formula & symmetry & case & method & remark & surface energy per unit area [J m⁻²] \\
\hline
CsYZnTe$_3$ & Cmcm & (130) surface & r²SCAN+rVV10 & - & 0.36 \\
Ag2MgO4 & I41/amd & (105) surface & r²SCAN+U+rVV10 & may be polar & 0.99 \\
Mg$_{15}$PdHf$_8$O$_{32}$ & P1 & (100) surface & r²SCAN & - & 0.85 \\
Mg3Hg12TiS16 & I-43m & (211) surface & r²SCAN+rVV10 & perhaps lowered by a distortion & 0.43 \\